DFT results

Crystal	System	Theory	Remark	Result
O vacancy with added 2 F near the interface of SiO2 on the polar faces of 4H-SiC	0.7 Å into the amorphous SiO2 from interface 2, the C face, (000-1), of 4H-SiC against SiO2	r²SCAN	one site in one model; its depth differs with its charge; not checked against measurements	−ΔE for the capture of 2 free F atoms, with q = -1 before and after capture 10.24 eV; binding energy (positive if bound) relative to 2 free F atoms (Fermi level at the CBM of 4H-SiC) 9.97 eV
O vacancy with 2 added F atoms near the monoclinic HfO2(001)/amorphous SiO2 interface	1.5 Å into the monoclinic HfO2 from interface 1	HISS	one site in one model; not checked against measurements	−ΔE for the capture of 2 free F atoms, with q = 0 before and after capture 12.61 eV; −ΔE for the capture of 2 free F atoms, with q = -1 before and after capture 12.39 eV; −ΔE for the capture of 2 free F atoms, with q = -2 before and after capture 12.29 eV; binding energy (positive if bound) relative to 2 free F atoms (Fermi level at the CBM of monoclinic HfO2) 12.39 eV